Simulation summary

We ran DFT-r2SCAN on WSnO4 in Pnna and found that its conduction-band effective mass is 2.63 m_0.

We ran DFT-r2SCAN on NiPd4In in No. 65 and found that its mean atomic volume is 15.0 Å³ per atom.

When CuSnSi2O6 in No. 148 is calculated with rev-vdW-DF2, the near-Fermi-level density of states (DOS, window half-width ≈ 0.4 eV) is 0.344 states/eV per atom.

When Fe4IrCuGe2 in No. 115 is calculated with MACE-MPA-0 (machine-learned potential), the stiffness matrix element C44 is 71.40 GPa, the polycrystalline Poisson's ratio ν (Hill average) is 0.370, the longitudinal wave velocity of the polycrystalline aggregate is 4.576 km/s, the transverse elastic wave velocity in the polycrystal is 2.079 km/s and the Debye temperature derived from elastic moduli is 299.0 K.